Formula	Space group	Method	Remark	net magnetization [μB per atom]
LiScMg2B8	P6/mmm	DFT-r2SCAN	-	0.0
pretulite (ScPO4)	-	DFT-r2SCAN	-	0.0
SrLa2MoO6	P21/c	r2SCAN+U	-	0.0
Ac2SrSi2O8	R-3m, no. 166	r2SCAN+rVV10	-	0.0
HfTa3C2	Pm	DFT-r2SCAN	-	0.0
YMnGa	Imma	DFT-r2SCAN	-	0.0
SnPd5Ge2	I4/mcm, no. 140	DFT-PBEsol	-	0.0
Tb2Fe17C	C2/m	DFT-r2SCAN	4f moments left out	2.1